Simulation summary

With SG4, we obtain for Be3Hg5S6Se2 in P3m1, trigonal a formation energy of -0.30 eV/atom.

With AM05, we obtain for TaMoSi in P-62m, hexagonal a formation energy of -0.61 eV/atom.

With vdW-DF3-opt2, we obtain for HfAuMg2 in F-43m, cubic a formation energy of -0.20 eV/atom.

Calculations on Na2SnTeO6 in R3, rhombohedral with SevenNet-l3i5 (machine-learned potential) yield a formation energy of -1.54 eV/atom.

Calculations on ordered Si0.5Sn0.5 in Cm, monoclinic with DFT (r2SCAN) yield a formation energy of 0.45 eV/atom.

Calculations on K4AuICl2 in P2/m, monoclinic with r2SCAN+SOC yield a formation energy of -1.60 eV/atom.

Calculations on WRu2Si in P4/mmm with DFT-PBEsol yield a formation energy of -0.40 eV/atom.

Calculations on ordered In0.5Ga0.5Sb in R3m, rhombohedral with hybrid DFT (HSE06) yield a formation energy of -0.22 eV/atom.

With WC, we obtain for LuRhF6 in R-3, rhombohedral a formation energy of -2.69 eV/atom.

With DFT (r2SCAN), we obtain for Sr2CaCo3Si6 in C2/m, monoclinic a formation energy of -0.46 eV/atom.

With DFT-PBEsol, we obtain for Pd2CdZn6 in P-62m, hexagonal a formation energy of -0.20 eV/atom.

Calculations on Pb3SnS4 in P4/mmm, tetragonal with DFT (r2SCAN) yield a formation energy of -0.62 eV/atom.

Calculations on TiRuRhGe in F-43m, cubic with RPA@PBEsol (remark: doubtful: it includes the strain energy of another functional's geometry) yield a formation energy of -0.66 eV/atom.

With SCAN, we obtain for RuMo2Al in Ama2 (remark: doubtful: it includes the strain energy of another functional's geometry) a formation energy of -0.26 eV/atom.

With PET-OMAD-S (machine-learned potential), we obtain for Cu2In2Te3S in C2 a formation energy of -0.27 eV/atom.

With optB88-vdW, we obtain for ordered GaP0.6As0.4 in Imm2, orthorhombic a formation energy of -0.38 eV/atom.

Calculations on ordered PbS0.8Se0.2 in C2/m, monoclinic with DFT-PBEsol yield a formation energy of -0.56 eV/atom.

Calculations on SrMg2InGe in I4mm, tetragonal with SCAN yield a formation energy of -0.49 eV/atom.

Calculations on CuPd2Sn in Fm-3m, cubic with RPA@r2SCAN yield a formation energy of -0.49 eV/atom.

Calculations on Ti6GaO in R-3, rhombohedral with DFT (LDA) (remark: doubtful: it includes the strain energy of another functional's geometry) yield a formation energy of -0.95 eV/atom.

With DFT (LDA), we obtain for ordered GaP0.5Sb0.5 in I-42d, tetragonal a formation energy of -0.24 eV/atom.

With DFT (r2SCAN), we obtain for TaRhCu4 in F-43m a formation energy of -0.15 eV/atom.

With PET-MAD-S 1.6 (machine-learned potential), we obtain for Zr2AgAl in Pmm2, orthorhombic (remark: doubtful: it relaxed to a cell whose proportions differ from the given one's by over 8%) a formation energy of -0.23 eV/atom.

Calculations on CaInVF6 in P312, trigonal with BLYP (remark: doubtful: it includes the strain energy of another functional's geometry) yield a formation energy of -3.10 eV/atom.

With BLYP, we obtain for Pd2AuIn4 in C2/m, monoclinic a formation energy of -0.34 eV/atom.

With DFT-PBEsol, we obtain for Fe5S4 in I4/m, tetragonal a formation energy of -0.47 eV/atom.

With r2SCAN+SOC, we obtain for Nb2WC2 in R3m, rhombohedral a formation energy of -0.46 eV/atom.

Calculations on La2W4Pb3SiC2 in I4mm, tetragonal with MACE-MPA-0 (machine-learned potential) yield a formation energy of 0.04 eV/atom.

With DFT-PBEsol, we obtain for YRu2In2C in P4/mmm, tetragonal a formation energy of -0.13 eV/atom.

With hybrid DFT (HSE06), we obtain for K2AcLaSe4 in P2/m, monoclinic (remark: doubtful: it includes the strain energy of another functional's geometry) a formation energy of -2.03 eV/atom.

Experiment gives TiAl3 (I4/mmm) a formation enthalpy of -34 kcal/mol. With BEEF-vdW, we obtain for L12 TiAl3 a formation energy of -0.39 eV/atom.

Calculations on NbTi2CN2 in Amm2, orthorhombic with SevenNet-0 (machine-learned potential) yield a formation energy of -0.99 eV/atom.